Computed values

r2SCAN+SOC gives YZrAs2 in R-3m a calculated VBM–CBM gap of 0.0 eV.

DFT (LDA) predicts that TaPt6Sn in P4/mmm has an electronic density of states near the Fermi level (within about 0.2 eV) of 0.557 states/eV per atom.

DFT-r2SCAN predicts that Sc3ZnGa2 in P4/mmm has an enthalpy of formation of -0.6 eV per atom.

DFT-r2SCAN gives CaLaZnNbO6 in P1 a bulk elastic modulus of 155 GPa.

DFT-r2SCAN gives Ga7N3Sb2As2 in P1 a volume of 18 Å3/atom.

r2SCANh+SOC predicts that ordered ZnYCuAs1.5P0.5 in Cm (-2% biaxial strain in the (001) plane) has a calculated VBM–CBM gap of 0.3 eV.

HISS gives ordered Cd0.2Zn0.8S0.6Te0.4 in R3m a calculated smallest direct gap of 1.679 eV, a directionally averaged hole effective mass (harmonic mean) of 0.319 mₑ, a G_VRH of 27.44 GPa, a modulus of elasticity (Hill average) of 71.84 GPa, a C11 of 100.4 GPa and a C12 of 45.47 GPa.

DFT (LDA) gives Fe2Ni2Ga in R-3m a magnetic moment of 1.2 μB per atom.